Calculated properties

- oxygen-vacancy–nitrogen complex near the interface of an amorphous SiO₂ film on amorphous InGaZnO₄, 2.2 Å into the amorphous InGaZnO4 from interface 1: HSE (remark: one site in one model; a lower structure may be missing; includes a wider rearrangement of the stack; not checked against measurements) binding energy E_b referenced to an isolated N atom, positive for a bound state, with the defect charge unchanged at +2 2.50 eV